{"formula": "TiAl2", "sg": "I41/amd", "case": "Hf substituting for Ti, 1 in 8", "xc": "PET-MAD-S 1.6 (machine-learned potential)", "ΔE_sub [eV]": 0.17}